Calculated properties

Formula	Symmetry	System	Functional	Remark	Result	observed
Y3Ag3TeS8	R-3m	-	DFT-r2SCAN	-	298 K rms displacement ⟨u_c²⟩^(1/2) of sulfur atoms 0.118 Å; root mean square atomic displacement (S, ⊥ c, 298 K) 0.113 Å	-
La2PdAu	Amm2	Au-197 Moessbauer spectrometry	DFT-r2SCAN	-	gold quadrupole splitting Δ 1.63 mm/s; Vzz(Au) 15.3 ×10²¹ V/m²; asymmetry parameter of the electric field gradient at Au 0.07	-
Sr2PdIrO6	C2/m	-	r2SCAN+SOC	-	magnetic anisotropy constant K 2.48 MJ/m³; MCA energy 2.1 meV per magnetic atom	-
a-Mg61Ni7Ta32	-	-	DFT-r2SCAN	a learned potential made the glass	elastic modulus 57.192 GPa	-
AgMgPdF6	C2/c	-	DFT-r2SCAN	-	local magnetic moment on Pd 0.66 μB	-
ScSb3S6	P21/m	-	HSE06+SOC	-	Seebeck coefficient α (undoped, direction of maximum σ, T = 600 K) -733 μV K⁻¹; 600 K undoped thermopower along the axis of second-highest σ -56 μV K⁻¹; undoped Seebeck coefficient along the third-best conducting direction at 600 K 338 μV K⁻¹	-
MnPO4 (manganese(III) orthophosphate)	P-1	-	r2SCAN+SOC	-	Mn orbital moment for magnetization along [0.07 0.15 1] -0.007 μB	-
Ba2SnS3F2	Pnma	p-type conduction	r2SCAN+SOC	-	900 K Seebeck coefficient when doped to 1e+18 carriers per cubic centimeter 774 μV K⁻¹; 900 K Seebeck coefficient when doped to 1e+19 carriers per cubic centimeter 576 μV K⁻¹; 900 K Seebeck coefficient when doped to 1e+20 carriers per cubic centimeter 379 μV K⁻¹; 900 K Seebeck coefficient when doped to 1e+21 carriers per cubic centimeter 191 μV K⁻¹	-
body-centered cubic elemental rubidium	-	-	MS2	-	bulk elastic modulus 3 GPa	bulk modulus 2.6 GPa (cubic, 298 K)
Ca3Ta2O8	C2/c	conduction electrons	r2SCAN+SOC	The electrons are so heavy that they may hop rather than move in bands, which the calculation assumes	max. power factor/τ (T = 300 K) 9.3 ×10¹⁰ W/(m K² s); max. power factor/τ (T = 600 K) 11 ×10¹⁰ W/(m K² s); max. power factor/τ (T = 900 K) 11 ×10¹⁰ W/(m K² s)	-
γ-manganese(III) oxide hydroxide	-	-	r2SCAN+U	-	Mn rms displacement from equilibrium along a, ⟨u_a²⟩^(1/2), at 298 K 0.065 Å; √⟨u_b²⟩ of Mn at 298 K 0.075 Å; 298 K rms displacement ⟨u_c²⟩^(1/2) of manganese atoms 0.064 Å; O rms displacement from equilibrium along a, ⟨u_a²⟩^(1/2), at 298 K 0.073 Å; √⟨u_b²⟩ of O at 298 K 0.082 Å; 298 K rms displacement ⟨u_c²⟩^(1/2) of oxygen atoms 0.073 Å	-
Ag5Au2Ga2	C2/m	Au-197 Moessbauer spectrometry	DFT-r2SCAN	-	gold quadrupole splitting Δ 0.75 mm/s; Vzz(Au) 6.36 ×10²¹ V/m²; asymmetry parameter of the electric field gradient at Au 0.85	-